First-principles data

[DFT (PBE)] HfTiMo2C4 (C2/m): cell length a = 10.41 Å, lattice parameter b = 3.102 Å, c = 5.444 Å, calculated density = 8.938 g/cm3, average nearest-neighbor distance = 2.159 Å, conventional-cell β = 99.60 °
[DFT (r2SCAN)] CdZnSe2 (P3m1), Br substituting for Se (next to 3 Cd and 1 Zn), 1 in 18: cell length a = 4.183 Å, c = 6.899 Å, average distance from the dopant site to its 4 nearest neighbors = 2.810 Å, relative change in mean atomic volume = 1.576 %
[vdW-DF] SSeW (P-6m2), Bi atom occupying a S lattice site (site 2 of 2), 1 out of 12 (remark: doubtful): total spin magnetic moment of the cell = 0.911 Bohr magnetons
[DFT (PBE)] bismuth chromium oxide (BiCrO3) (R32), neutral Bi vacancy, 30-atom simulation cell: total spin magnetic moment of the cell = 15 Bohr magnetons, maximum site-projected spin moment = 2.846 Bohr magnetons
[revPBE] intermetallic Pt3Zn, (111) slab, ≈9-Å-thick layer: workfunction = 5.03 eV
[RPBE] WC-type NV, (11-20) surface, film thickness 8.2 Å: workfunction = 3.96 eV; vs lab value: NV (Fm-3m): work function 3.56 eV
[DFT (PBE)] ordered AlP0.75As0.25 (R3m) (remark: without LO-TO splitting): maximum zone-center phonon frequency (no LO-TO splitting) = 448 1/cm
[DFT (LDA)] Cd2S3Se4Te3Zn8 (Pm): electron effective mass m* = 0.09 mₑ